Crystal; Symmetry; Case; Functional; Remark; Result
ordered PbHf0.5Ti0.5O3; No. 99; +2% (001) biaxial strain, out-of-plane dimension fixed; SCAN; -; "mh* (harmonic average over directions) 0.593 m_0; strain-induced change in total energy 11.13 meV/atom; half-trace of the in-plane stress tensor (compression negative) 6.481 GPa"
TaCo3Li2O8; No. 166; [0001] axis strained uniaxially by -2%; DFT-PBEsol; -; "mh* (harmonic average over directions) 2.925 m_0; strain-induced change in total energy 2.615 meV/atom; applied uniaxial stress (σ > 0 for tension) -4.085 GPa"
YRbOSe; No. 25; -; DFT-PBEsol; doubtful; mh* (harmonic average over directions) 0.560 m_0
RbGeI3; Pm-3m; on the lattice of CsGeI3; TPSS; -; mh* (harmonic average over directions) 0.066 m_0